| compound | space group | system | experiment | method | remark | result |
|---|---|---|---|---|---|---|
| Al4S2Se3Te | Pm | - | - | mTASK | doubtful | hole eff. mass (directional harmonic avg.) 0.417 m₀ |
| Ni₄Ru₂NbTa | No. 25 | - | - | r2SCAN meta-GGA | - | N(E) within ~0.2 eV of EF 0.634 states/eV per atom |
| GaCr₂N | No. 160 | spins ferromagnetic | - | r2SCAN meta-GGA | - | calculated Eg 0.00 eV |
| CF₅NS₂ | No. 2 | -1% biaxial strain in the (100) plane | - | HSE06+BSE | - | Eb (lowest direct exciton) 3.589 eV |
| 15R-SiC | - | +1.6% uniaxial strain along [1-100] | unstrained SiC (15R, R3m): band gap = 2.9 eV (300 K) | M05 | - | calculated Eg 3.54 eV |
| CdAg₂SiSe₄ | No. 121 | - | - | MS0 | - | formation energy per atom -0.33 eV per atom |
| MoSi2-type AlAu₂ | No. 139 | - | - | DFT (PBEsol) | - | bulk modulus K 155 GPa |
| MoAl | No. 12 | - | - | r2SCAN meta-GGA | - | cell parameter a 8.896 Å; cell parameter along the b axis 4.515 Å; c-axis lattice parameter 5.431 Å; density 6.713 g cm⁻³; average nearest-neighbor distance 2.658 Å; lattice parameter β (conventional cell) 123.2 deg |
| TaP | No. 109 | +1% uniaxial strain along [001] | - | r2SCAN meta-GGA | - | mean atomic volume 15.8 Å³ per atom |
| Co₈TiY₃ | No. 160 | - | - | r2SCAN meta-GGA | doubtful | formation energy per atom -0.12 eV per atom |
| CSe₂ | No. 64 | - | - | PBEsol+D3 | - | calculated Eg 2.52 eV |
| Al₃GaSc₃N₇ | No. 160 | -1% uniaxial strain along [1-100] | - | r2SCAN meta-GGA | - | hole eff. mass (directional harmonic avg.) 0.689 m₀; strain energy 1.304 meV atom⁻¹; longitudinal stress in uniaxial tension (+) or compression (−) -4.106 GPa |
| In₃ScS₆ | No. 148 | - | - | vdW-DF-cx | doubtful: it includes the strain energy of another functional's geometry | formation energy per atom -1.13 eV per atom |
| NiBaO₃ | No. 221 | - | - | DFT (PBEsol) | - | N(E) within ~0.2 eV of EF 1.054 states/eV per atom; spin polarisation in the vicinity of the Fermi level -70.88 %; maximum atom-resolved spin moment 0.677 μB |
| TiNbPt14 | P-1 | - | - | HSE06 hybrid DFT | - | calculated Eg 0.00 eV |
| CaKPO₄ | No. 14 | - | - | DFT-LDA | doubtful | hole eff. mass (directional harmonic avg.) 5.974 m₀ |